First-principles data

* CdHgZn2Se4 (space group Pm): HSE computed electronic band gap 1.3 eV
* Ta3MoN4(110) surface (space group P2/m), d_slab = 5.0 Å: GGA-PBEsol average nearest-neighbour interatomic distance 2.105 angstrom, distance between the top and bottom atomic planes of the slab 3.805 angstrom, shortest interatomic contact 2.060 angstrom
* Pt2CuZn (space group I4/mmm): SOGGA (remark: doubtful: it includes the strain energy of another functional's geometry) E_form -0.4 eV atom⁻¹
* Sc5SiSe2S2 (space group C2/m): PET-MAD-S 1.6 (machine-learned potential) isotropic shear modulus μ (Hill approximation) 57.73 GPa, E_VRH 141.1 GPa, Γ-point frequency of the computational cell's topmost phonon branch 394.7 cm^-1, mixing energy relative to Sc5SiSe4 and Sc5SiS4 in the I4/m structure 10.12 meV per atom, polycrystalline Poisson's ratio ν (Hill average) 0.222, aggregate compressional wave velocity V_P 6.305 km/s
* GeGa2O4 (space group Ama2), nitrogen at the oxygen position (site 1 of 3), 1/24 substitution: r²SCAN a-axis lattice constant 8.256 angstrom, cell parameter along the b axis 9.783 angstrom, lattice parameter c 5.069 angstrom, average bond length at the dopant site (2 nearest neighbors) 1.874 angstrom, lattice volume change on a per-atom basis -0.481 %
* Ba2AuN(11-20) surface (space group R-3m), d_slab = 14.0 Å: HSE computed direct gap E_g,dir 1.091 eV
* Hg2SSe(110) surface (space group I-42d), d_slab = 10.6 Å: HISS computed direct gap E_g,dir 1.421 eV
* Ba2Pt(11-20) surface (space group R-3m), d_slab = 11.3 Å: GGA-PBEsol surface energy 0.6 J/m²
* Au2Al(110) surface (space group Fm-3m), d_slab = 4.2 Å: rev-vdW-DF2 WF 5.0 eV
* rutile WO2 (space group P42/mnm): rev-vdW-DF2 (remark: doubtful) electronic density of states near the Fermi level (within about 0.2 eV) 0.259 states/eV per atom
* InGa7P2As6 (space group Cmm2): r²SCAN computed max. energy gap near E_F 1.032 eV, computed highest occupied to lowest unoccupied eigenvalue gap 1.032 eV
* CoNiGe2 (space group Pmn21): SevenNet-l3i5 (machine-learned potential) cell volume per atom 13 A^3/atom
* ScPtAgIn, thin film exposing the (110) face, film thickness ~12 Å: r²SCAN (remark: doubtful) electronic density of states near the Fermi level (within about 0.2 eV) 0.464 states/eV per atom
* Ti3Zn2Ga(100) surface (space group Cmmm), d_slab = 4.0 Å: GGA-PBEsol electronic density of states near the Fermi level (within about 0.2 eV) 2.119 states/eV per atom
* Ag5Se2S(100) surface (space group Imm2), d_slab = 6.6 Å: HSE (remark: doubtful: the cells may differ in a second way, such as a distortion that only some of them made, so their differences needn't come from the stated change) WF 5.9 eV
* K2Li4AsSb (space group Pmm2), Si substituting for Sb, 1 in 4: HSE (remark: doubtful) computed max. energy gap near E_F 0.620 eV
* Au2SnBi (space group P-6m2), (11-20) surface, 8.9 Å film: r²SCAN WF 4.4 eV
* ZrPtSi2 (space group P21/m): r²SCAN+D3(BJ)-ATM+SOC electronic density of states near the Fermi level (within about 0.4 eV) 0.226 states/eV per atom
* CoSeBr (space group P-1), phosphorus at the selenium position, 1/12 substitution: DFT-LDA total spin magnetic moment of the cell 0.998 Bohr magnetons, largest local magnetic moment (spin contribution) 0.294 Bohr magnetons
* SnSiGe2 (space group P-4m2): HSE computed max. energy gap near E_F 0.568 eV, computed highest occupied to lowest unoccupied eigenvalue gap 0.568 eV
* GeSi4O10 (space group Cm): HSE a-axis lattice constant 13.97 angstrom, cell parameter along the b axis 7.276 angstrom, lattice parameter c 7.261 angstrom
* NiCu11Sn4 (space group Pmm2), neutral tin-on-copper antisite (site 2 of 6), 32-atom simulation cell: AM05 electronic density of states near the Fermi level (within about 0.4 eV) 0.270 states/eV per atom
* Cu3Al(0001) surface (space group P63/mmc), d_slab = 8.4 Å: r²SCAN+D3(BJ)-ATM surface energy 1.7 J/m²
* V11Ir (space group Immm): GGA-PBEsol minimum optical phonon frequency ω_min at the Γ point (imaginary modes negative) 143.6 cm^-1